When Pd2InTe (P21/c) is calculated with DFT (r2SCAN), the calculated energy gap including spin-orbit interaction is 0.00 eV.
We ran r2SCAN+rVV10 on C14H19NO4S (P21) and found that its energy offset between the first and second valence bands is 0.00 eV.
When NbCuP2 (Pnma) is calculated with DFT (r2SCAN), the plasma frequency ω_p is 3.14 eV, the Fermi velocity v_F (rms) is 3.97 ×10⁵ m/s, the resistivity–mean free path product (ρλ) is 20.9 ×10⁻¹⁶ Ω m², the min. plasma freq. is 2.96 eV, the largest intraband plasma frequency is 3.42 eV and the resistivity × MFP along the best axis is 17.5 ×10⁻¹⁶ Ω m².
We ran r2SCAN+rVV10 on Rb(NH3)2I (C2/c) and found that its m*_h,b is 2.3 m₀, its valence-band hole effective mass at an angle of 7° to the reciprocal axis c* is 7.5 m₀ and its valence-band hole effective mass at an angle of 7° to a is 16 m₀.